Simulation summary

Formula & Functional & Remark & Threshold shift [V] & Added thickness [Å] & Energy per cation from its crystalline oxide [eV] \\
\hline
a-SiO$_2$/largely crystalline HfO$_2$ with a layer of (Pr,Zr)O$_x$, Pr:Zr = 50:50 & r2SCAN meta-GGA & a learned potential made the glass & -0.477 & 2.727 & -0.121 \\
a-SiO$_2$/largely crystalline HfO$_2$ with a layer of (Dy,Cs)O$_x$, Dy:Cs = 75:25 & r2SCAN meta-GGA & a learned potential made the glass & -0.760 & 2.876 & -0.507 \\
a-SiO$_2$/largely crystalline HfO$_2$ with a layer of (La,Lu)O$_x$, La:Lu = 50:50 & r2SCAN meta-GGA & a learned potential made the glass & -0.413 & 2.692 & -0.187 \\
a-SiO$_2$/largely crystalline HfO$_2$ with a layer of (Sc,Ba)O$_x$, Sc:Ba = 75:25 & r2SCAN meta-GGA & a learned potential made the glass & -0.555 & 2.380 & -0.338 \\
a-SiO$_2$/largely crystalline HfO$_2$ with a layer of (Yb,Be)O$_x$, Yb:Be = 75:25 & r2SCAN meta-GGA & a learned potential made the glass & -0.310 & 2.126 & 0.212 \\
amorphous SiO2/largely crystalline HfO2 with an oxide layer of 75% Ba and 25% B & r2SCAN meta-GGA & a learned potential made the glass & -1.201 & 2.842 & -1.314 \\
a-SiO$_2$/mostly crystalline HfO$_2$ interface with a layer of Ce oxide at a coverage of 10.9×10¹⁴ cations/cm² & r2SCAN meta-GGA & a learned potential made the glass; this method failed its lab check & -0.742 & 4.486 & 0.563 \\
a-SiO$_2$/largely crystalline HfO$_2$ with a layer of (W,Yb)O$_x$, W:Yb = 75:25 & r2SCAN meta-GGA & a learned potential made the glass & -0.183 & 3.942 & 0.073 \\
a-SiO$_2$/mostly crystalline HfO$_2$ interface with a 50/50 Be/C mixed-oxide layer at 3.6×10¹⁴ cations per cm² & r2SCAN meta-GGA & a learned potential made the glass; this method failed its lab check & -0.078 & 1.278 & 0.479 \\
a-SiO$_2$/largely crystalline HfO$_2$ with a layer of (V,Ca)O$_x$, V:Ca = 75:25 & r2SCAN meta-GGA & a learned potential made the glass & -0.392 & 3.243 & -0.488 \\
a-SiO$_2$/largely crystalline HfO$_2$ with a layer of (Al,Tm)O$_x$, Al:Tm = 50:50 & r2SCAN meta-GGA & a learned potential made the glass & -0.088 & 2.242 & 0.296 \\
a-SiO$_2$/largely crystalline HfO$_2$ with a layer of (Ge,Ce)O$_x$, Ge:Ce = 75:25 & r2SCAN meta-GGA & a learned potential made the glass & -0.281 & 2.811 & 0.413 \\
a-SiO$_2$/largely crystalline HfO$_2$ with a layer of (Th,Ge)O$_x$, Th:Ge = 75:25 & r2SCAN meta-GGA & a learned potential made the glass & -0.305 & 3.095 & 0.532 \\
a-SiO$_2$/largely crystalline HfO$_2$ with a layer of (Dy,V)O$_x$, Dy:V = 50:50 & r2SCAN meta-GGA & a learned potential made the glass & -0.297 & 3.081 & -0.229 \\
amorphous SiO2/largely crystalline HfO2 with an oxide layer of 75% Ga and 25% Nd & r2SCAN meta-GGA & a learned potential made the glass & -0.177 & 2.215 & 0.071 \\
a-SiO$_2$/largely crystalline HfO$_2$ with a layer of (Ce,Eu)O$_x$, Ce:Eu = 75:25 & r2SCAN meta-GGA & a learned potential made the glass & -0.483 & 2.936 & 0.378 \\